DFT results

α-cristobalite SiO2(101) with 4.9 single silanols per nm², etch step (*O)SiF3 + HCl(g) → *OH + SiClF3(g) (HCl breaking the last Si-O back bond), 1.63 nm² cell / rev-vdW-DF2//r²SCAN+rVV10 (remark: r2SCAN+rVV10 missed its lab check on barriers) / activation energy from the adsorbed state: 1.18 eV / transition-state energy minus the sum of the isolated reactant energies: 0.77 eV / reverse barrier from the adsorbed products: 0.62 eV
Si(111) surface with each topmost Si atom bonded to one H atom, etch step (*Si)GeI3 → *SiI + GeI2(g) (GeI2 leaving), 1.15 nm² cell / r²SCAN+rVV10 (remark: this method missed its lab check on barriers) / activation energy barrier: 0.99 eV